Calculated properties

gas-phase protolytic ligand exchange between HfI4 and HN(CH3)2 forming Hf(N(CH3)2)I3 and HI by r²SCAN-D4//ωB97X-D3(BJ) (remark: the same calculation in ωB97M-V missed its lab check on activation energies) -> activation enthalpy ΔH‡ at 298 K for the singlet pathway from isolated reactants 43.6 kJ/mol
wurtzite zinc oxide (space group #186), zinc-site potassium, q = -1 by PBEsol -> K-O bond length (3 nearest O atoms) 2.38 Å, radial force constant k_r between K and each of its 3 nearest O neighbours 4.4 eV/Å², d(K–O) for the 4th nearest O atom 2.44 Å, k_stretch(K–O) for the 4th nearest O 3.5 eV/Å²
Mo3Si (space group Pm-3n, #223), freestanding (100) thin film (t = 1.41 nm), 11-layer slab, Mo/Si-terminated on both sides by r²SCAN -> separation of atomic planes 1 and 2 from the top after relaxation 0.861 Å, separation of atomic planes 2 and 3 from the top after relaxation 1.470 Å, separation of atomic planes 3 and 4 from the top after relaxation 1.099 Å
a-In–Ga–Zn–O with cation ratio In:Ga:Zn = 1:1:2, O atom (bonded to 2 In, 1 Ga and 1 Zn; 2.87 Å from the defect) at an O vacancy with one H 2.1 Å away (charge -1; as H on metal; the missing O was bonded to 1 Ga and 3 Zn; the metals nearest to the vacant site are Ga at 1.5 Å, Zn at 1.7 Å, Zn at 1.8 Å, Zn at 2.0 Å and Zn at 3.3 Å) by r²SCAN (remark: such values missed their lab check; a learned potential made the glass; it may ionize in a larger cell; metals trap two of the electrons, and in HSE06 such forms are almost never as stable as charge +1) -> ¹⁷O quadrupole coupling C_Q (eQV_zz/h) 2.59 MHz, EFG tensor asymmetry 0.76